DFT results

compound  system  functional  electronic DOS in a window of about ±0.4 eV centered on the Fermi energy [states/eV per atom]
Au (gold)  Ag(Au) defect, 12.5% Ag  DFT (PBEsol)  0.309